DFT results

ZnFe$_{2}$(001) surface [Immm] by r2SCAN => surface energy γ 1.78 J/m2